formula, case, functional, remark, result
gas-phase protolysis Ir(acac)(CO)2 + HN(CH3)2 → Ir(N(CH3)2)(CO)2 + Hacac, "Hacac: acetylacetone (enol), acac: acetylacetonate", r2SCAN-D4//ωB97X-D3(BJ), the same calculation in ωB97M-V missed its lab check on activation energies; the saddle lies below the separated products; a lower saddle may exist, "activation enthalpy at 298 K (from separated reactants, singlet path) 79.1 kJ/mol"
gas-phase reaction Ru(tBu-amd)2(CO)2 + H2 → RuH(tBu-amd)(CO)2 + HtBu-amd, "tBu-amd: N,N'-di-tert-butylacetamidinato", r2SCAN-D4//PBE0-D3(BJ), not checked against measurements; oxidative addition wasn't searched, "activation enthalpy at 298 K (one step, from separated reactants) 132.1 kJ/mol"